Computed values

Calculations on a surface O atom (bonded to 2 Zr, and to Si of the adsorbate; level with the adsorbate-free surface's top heavy atom) beside intact adsorbed SiCl4 on ZrO2(-111) (monoclinic, clean surface) (coverage 0.75 per nm²) with HSE06 ΔSCF on r²SCAN+rVV10 geometries (remark: its lab check passed, but had no case like this; at best metastable, as a reacted form is lower) yield an O 1s binding energy (referenced to the vacuum level of the adsorbate-free surface, calibrated to one measured line) of 535.59 eV and a ΔBE(O 1s) vs. the substrate peak of 0.41 eV.
With PBEsol ΔSCF on r²SCAN+rVV10 geometries, we obtain for a surface O atom (bonded to 3 Hf, and to Al of the adsorbate; 3.1 Å below the adsorbate-free surface's top heavy atom) beside intact adsorbed AlEt3 on amorphous HfO2 with 6.7 F per nm² (coverage 0.84 per nm²) (remark: its lab check passed, but had no case like this; one small patch, and a learned potential made the glass; the surface is metastable, as it has a lower form) an O 1s binding energy (referenced to the vacuum level of the adsorbate-free surface, calibrated to one measured line) of 536.56 eV and a ΔBE(O 1s) vs. the substrate peak of 0.78 eV.
With HSE06 ΔSCF on r²SCAN+rVV10 geometries, we obtain for a surface O atom (bonded to Si, and to B of the adsorbate; 0.3 Å below the adsorbate-free surface's top heavy atom) beside the adsorbed product of the step O-H* + BBr3 → O-BBr2* + HBr on α-cristobalite SiO2(101) with 4.9 single silanols per nm² (coverage 0.61 per nm²) (remark: its lab check passed, but had no case like this; the product may have lower forms) an O 1s binding energy (referenced to the vacuum level of the adsorbate-free surface, calibrated to one measured line) of 538.61 eV and a ΔBE(O 1s) vs. the substrate peak of 0.66 eV.
Calculations on a surface O atom (bonded to 2 Zn, and to W of the adsorbate; 0.3 Å above the adsorbate-free surface's top heavy atom) beside the adsorbed product of the step WF6 → WF5* + F* on adsorbate-free wurtzite-type ZnO(10-10) (coverage 0.75 per nm²) with r²SCAN ΔSCF on r²SCAN+rVV10 geometries (remark: its lab check passed, but had no case like this; the product may have lower forms; less sure, as electrons probably drifted into a level that the hole pulls down) yield an O 1s binding energy (referenced to the vacuum level of the adsorbate-free surface, calibrated to one measured line) of 537.10 eV, a ΔBE(O 1s) vs. the substrate peak of 1.63 eV and an O 1s final-state shift vs. the substrate line of 0.20 eV.
Calculations on a surface O atom (bonded to 2 Ga, and to Ga of the adsorbate; level with the adsorbate-free surface's top heavy atom) beside reacted GaMe3 (split into C2H6Ga (on O) and CH3 (on Ga)) on bare (010)-oriented β-Ga2O3 surface (coverage 0.73 per nm²) with PBEsol ΔSCF on r²SCAN+rVV10 geometries (remark: its lab check passed, but had no case like this; the surface is metastable, as it has a lower form; other products may be lower) yield an O 1s binding energy (referenced to the vacuum level of the adsorbate-free surface, calibrated to one measured line) of 536.34 eV and a ΔBE(O 1s) vs. the substrate peak of -0.08 eV.
With PBEsol ΔSCF on r²SCAN+rVV10 geometries, we obtain for an O atom (in C5H7CuO2; bonded to C, and to Al of the surface) of the adsorbed product of the step Cu(acac)2 → Cu(acac)* + acac* on Al(111) (clean surface) (coverage 0.91 per nm²) (remark: its lab check passed, but had no case like this; the product may have lower forms) an O 1s core-level binding energy relative to EF (calibrated against one experimental peak) of 532.06 eV.
Calculations on an O atom (bonded to C, and to Ti of the surface; one of 2 alike) of intact adsorbed W(CO)6 on clean anatase TiO2(101) surface (coverage 0.86 per nm²) with PBEsol ΔSCF on r²SCAN+rVV10 geometries (remark: its lab check passed, but had no case like this) yield an O 1s binding energy (referenced to the vacuum level of the adsorbate-free surface, calibrated to one measured line) of 539.34 eV and a ΔBE(O 1s) vs. the substrate peak of 3.67 eV.
With r²SCAN ΔSCF on r²SCAN+rVV10 geometries, we obtain for a surface O atom (bonded to H and 2 Al, and to Al of the adsorbate; 0.1 Å above the adsorbate-free surface's top heavy atom) beside the adsorbed product of the step (O)2AlMe* + H2O → (O)2Al(OH)* + CH4 (earlier: AlMe3 monomer binds at O-H and loses Me as CH4, then the grafted group loses Me as CH4 to another O-H) on hydroxylated α-Al2O3(0001) surface with 15.3 bridging OH groups per nm² (coverage 0.73 per nm²) (remark: its lab check passed, but had no case like this; the product may have lower forms) an O 1s binding energy (referenced to the vacuum level of the adsorbate-free surface, calibrated to one measured line) of 537.31 eV, a ΔBE(O 1s) vs. the substrate peak of 3.07 eV, an initial-state part of BE(O 1s) − BE(substrate O 1s) of 2.20 eV and an O 1s final-state shift vs. the substrate line of 0.87 eV.
Calculations on a surface O atom (bonded to 4 La; 0.9 Å below the adsorbate-free surface's top heavy atom) beside reacted SiMe3Cl (split into C3H9Si (on O) and Cl (on La)) on bare hexagonal La2O3(0001) (coverage 0.83 per nm²) with r²SCAN ΔSCF on r²SCAN+rVV10 geometries (remark: its lab check passed, but had no case like this; other products may be lower; a little less sure, as it converged slowly) yield an O 1s binding energy (referenced to the vacuum level of the adsorbate-free surface, calibrated to one measured line) of 533.05 eV.
With LAK ΔSCF on r²SCAN geometries, we obtain for an O atom (bonded to 4 Al at 1.87 to 2.10 Å; 5.4 Å into the amorphous Al2O3 from the electrode's outer plane) in a stack of amorphous Al2O3 capacitor with TaN(001) electrodes (remark: atoms' shifts narrowly missed their lab check; one small model of the interface; the stack has a lower, rebuilt form; the oxide's binding energies are probably too high) a Fermi-level-referenced O 1s binding energy (calibrated with one measured line) of 532.74 eV.
With PBEsol ΔSCF on r²SCAN+rVV10 geometries, we obtain for a surface O atom (bonded to 3 Ru, and to Hf of the adsorbate; 0.1 Å above the adsorbate-free surface's top heavy atom) beside intact adsorbed Hf(NEt2)4 on Ru(0001) surface with a 1/4 ML p(2×2) oxygen adlayer in hcp hollow sites (coverage 0.57 per nm²) (remark: its lab check passed, but had no case like this) an O 1s core-level binding energy relative to EF (calibrated against one experimental peak) of 530.72 eV.
With r²SCAN ΔSCF on r²SCAN+rVV10 geometries, we obtain for an O atom (in a molecule with no bond to the surface; bonded to H and C; accepting an H bond from N, donating an H bond to N) of intact adsorbed acetic acid on Si3N4 (amorphous, 4.3 NH2 + 4.3 NH per nm²) (coverage 0.86 per nm²) (remark: its lab check passed, but had no case like this; one small patch, and a learned potential made the glass; the surface is metastable, as it has a lower form) an O 1s binding energy (referenced to the vacuum level of the adsorbate-free surface, calibrated to one measured line) of 536.91 eV.